Simulation summary

Rh3Cr (P63/mmc)
functional: r²SCAN
maximum on-site magnetic moment: 2.55 μ_B
magnetization: 0.00 T
magnitude of the spin polarisation of the Fermi-level density of states: 0.00 %
energy of the lowest non-ferromagnetic order relative to the ferromagnetic state: -29 meV per magnetic atom

Cd2AsBr (P2/m)
functional: r²SCAN+rVV10
net spin moment: 0.00 μB/atom

In2IrLi (Fm-3m)
functional: r²SCAN+rVV10
shear modulus: 44 GPa
Young modulus: 118 GPa

TeSeO4 (P42/m)
functional: r²SCAN+D4
computed bandgap: 3.94 eV

Al11Ga2NiMg (I4mm)
functional: r²SCAN
calculated density: 3.66 g/cm³
atomization energy per atom: 3.51 eV atom⁻¹
D(EF): 0.364 per eV per atom

Mg2BiSbO6 (R3)
functional: r²SCAN
computed smallest direct gap: 3.63 eV

MgSb2Te2Se2 (R-3m)
functional: HSE
computed bandgap: 0.76 eV

IrSi4As2 (Cm)
functional: r²SCAN
calculated density: 5.88 g/cm³
atomization energy per atom: 4.68 eV atom⁻¹
D(EF): 0.51 per eV per atom